RS-DDH predicts that TlSrSCl (space group No. 160) (lattice fixed to that of KSrSCl) has a calculated minimum vertical band gap of 3.639 eV.
TASK gives corundum-type vanadium(III) oxide a calculated band gap of 0.0 eV. Experimentally, V2O3 (phase not stated) has a band gap of 0.6 eV (approximate, insulating phase below about 150 K).
DFT-r2SCAN predicts that NbRu3 (space group Pmm2) (on the lattice of MoRu3) has an average distance from each atom to its closest neighbor of 2.657 Å and a mean distance between the niobium site and the 12 closest atoms of 2.711 Å.
HISS gives CdCuAg4 (space group No. 12) a near-Fermi-level density of states (DOS, window half-width ≈ 0.2 eV) of 0.228 states/eV per atom.
DFT-PBEsol predicts that SrMgZn3 (space group No. 119) (remark: without LO-TO splitting) has a highest optical phonon frequency at Γ of 235 cm^-1.
r2SCAN+D3(BJ) gives copper(I) dicyanamide (space group No. 63) ((010) in-plane biaxial strain of -1%) (remark: doubtful: it relaxed to a cell whose proportions differ from the given one's by over 8%) a lowest zone-center optical phonon frequency (negative if imaginary) of 11.57 cm^-1.
DFT (LDA) predicts that HgCd6SeTe6 (space group No. 160) has a mean atomic volume of 33 Å³ per atom.
DFT-HSE06 gives Ag2ZnSiS2Te2 (space group No. 5) a mean atomic volume of 25 Å³ per atom.
evGW0@r2SCAN gives InSb2O4Br (space group No. 123) an optical absorption threshold at 10 per micron of 3.747 eV, an optical reflectance for 589 nm light of 17.79 %, an index of refraction n for 589 nm light of 2.459, an absorption index k at 589 nm of 0.000, an index of refraction n for 193 nm light of 2.805 and an absorption index k at 193 nm of 2.249.
DFT-PBEsol gives rocksalt sodium bromide (space group No. 225) (under +3.38% shear between [110] and [001]) a strain energy E_s of 0.856 meV per atom and a shear stress τ of 0.311 GPa.
GW (G₀W₀@r2SCAN) gives Mg3SSe2 (space group Immm) a calculated minimum vertical band gap of 3.474 eV.
r2SCAN+D3(BJ) predicts that BiInS3 (space group No. 36) has a theoretical density of 5.218 g cm⁻³, an average distance from each atom to its closest neighbor of 2.524 Å, an a-axis length of 4.061 Å, a b lattice parameter of 20.07 Å, a unit-cell parameter c of 6.557 Å and a mean distance between the bismuth site and the 6 closest atoms of 2.819 Å.
PBEsol+U+D4 gives Zn3Se2Te (space group No. 156) a lowest zone-center optical phonon frequency (negative if imaginary) of 40.00 cm^-1.
DFT-PBEsol predicts that Ce3P4 (space group No. 166) has a shear modulus (VRH average) of 20.25 GPa, an E_VRH of 55.51 GPa, a C11 of 114.2 GPa, a C12 of 85.61 GPa, a C13 of 65.60 GPa and a C33 of 62.93 GPa.
DFT-PBEsol gives CaMgSe2 (space group No. 123) (remark: without LO-TO splitting) a highest optical phonon frequency at Γ of 237 cm^-1.
PET-MAD-S 1.6 (machine-learned potential) gives Ti4VMo3C4 (space group No. 160) (remark: doubtful: the cell is unstable against strain in DFT) a B_0 of 197 GPa.